DFT results

formula; symmetry; case; functional; remark; electron affinity [eV]
SnSSe; P3m1; sheet, 3 layers; r²SCAN+rVV10; doubtful; 5.10
beta-Y2Si2O7(110) surface; C2/m, no. 12; film thickness 10.7 Å; GGA-PBE; -; 2.09